According to rMS-RPBEl, rhombohedral Al3GaInSb5 in R3m has a computed bandgap energy of 0.3 eV.

According to rVV10, SiSb4Se7 in P-3m1 has a VRH shear modulus G of 25.48 GPa, a Hill Young's modulus E_H of 63.40 GPa, a C11 of 89.37 GPa, a C12 of 23.97 GPa, a C13 of 25.82 GPa and a C33 of 52.33 GPa.

According to MACE-MPA-0 (machine-learned potential), tetragonal Pb3GeSe4 in I4/mmm has a V/N of 28 Å3/atom.

According to LAK, rhombohedral In4BPSb4 in R3m has a computed bandgap energy of 0.0 eV.